compound & case & functional & remark & result \\
\hline
gas-phase silylation MoH2Cp2 + SiH4 → MoH2(SiH3)Cp + CpH & - & PW6B95-D3(BJ)//ωB97X-D3(BJ) & not checked against measurements; the saddle lies below the separated products & H(TS) − H(separated reactants) at 298 K on the triplet (S = 1) surface 227.6 kJ/mol \\
the gas-phase oxidative addition MoCl4 + NH3 → MoH(NH2)Cl4 & - & CCSD(T)//ωB97X-D3(BJ) & the same calculation in ωB97M-V missed its lab check on activation energies; its basis overbinds saddles with such heavy atoms, so the barrier is probably too low & H(TS) − H(separated reactants) at 298 K on the triplet (S = 1) surface 255.8 kJ/mol \\
gas-phase reaction TaI5 + SiH4 → TaHI4 + SiH3I & - & PBE0-D3(BJ) & not checked against measurements & HTS − ΣH(separated reactants) at 298 K, one step 52.3 kJ/mol; single-step activation entropy from isolated reactants at T = 298 K, p = 1 bar -140 J/(mol K) \\
homogeneous gas-phase silylation step Nb(CH3)3Cl2 + SiH4 → Nb(SiH3)(CH3)3Cl + HCl & - & r2SCAN-D4//ωB97X-D3(BJ) & not checked against measurements; the saddle lies below the separated products & activation enthalpy at 298 K relative to the separated reactants on the singlet surface 165.3 kJ/mol \\
the gas-phase protolysis Rh(CH2CHCH2)3 + HCl → Rh(CH2CHCH2)2Cl + CH3CHCH2 & - & r2SCAN-D4//ωB97X-D3(BJ) & the same calculation in ωB97M-V missed its lab check on activation energies & activation enthalpy at 298 K relative to the separated reactants on the singlet surface 17.0 kJ/mol \\
gas-phase reaction InMe2(nBu) → InHMe2 + C4H8 & C4H8: 1-butene & PBE0-D3(BJ) & not checked against measurements & enthalpy of activation at 298 K (one step) 137.0 kJ/mol; entropy change from reactants to transition state at 298 K and 1 bar, one step -22 J/(mol K) \\
gas-phase reaction P(OEt)3 + NH3 → P(NH2)(OEt)2 + EtOH & - & r2SCAN-D4//PBE0-D3(BJ) & not checked against measurements; the barrier from the reactants' complex may be much higher & HTS − ΣH(separated reactants) at 298 K, one step 193.7 kJ/mol \\
the gas-phase reaction Mo(cyclo[CH2CHCHCHCHCHCH])(CO)2 + SiH3OH → MoH(cyclo[CH2CHCHCHCHCHCH])(OSiH3)(CO)2 & second reactant: a molecular model of a lone silanol, in its smallest model; surface modeled: silica & PBE0-D3(BJ)//ωB97X-D3(BJ) & not checked against measurements & activation enthalpy at 298 K relative to the separated reactants on the singlet surface -5.0 kJ/mol \\
gas-phase reaction Hf(tBu)Cl3 → HfHCl3 + Me2C=CH2 & - & r2SCAN-D4//PBE0-D3(BJ) & not checked against measurements & enthalpy of activation at 298 K (one step) 124.4 kJ/mol \\
gas-phase reaction Ti(NMe2)3(NEt2) → TiH(NMe2)3 + EtN=CHMe & - & CCSD(T)//PBE0-D3(BJ) & not checked against measurements & enthalpy of activation at 298 K (one step) 176.7 kJ/mol \\
ligand redistribution RuF5(g) + Si2H6(g) → RuHF4(g) + SiH3SiH2F(g) & - & PW6B95-D3(BJ)//ωB97X-D3(BJ) & not checked against measurements & 298 K activation enthalpy along the spin-quartet route from the free reactants -60.9 kJ/mol \\
the gas-phase protolysis Co(CH2CHCH2)(CO)3 + HCOOH → Co(HCOO)(CO)3 + CH3CHCH2 & - & PBE0-D3(BJ)//ωB97X-D3(BJ) & the same calculation in ωB97M-V missed its lab check on activation energies & H(TS) − H(separated reactants) at 298 K on the triplet (S = 1) surface 78.4 kJ/mol \\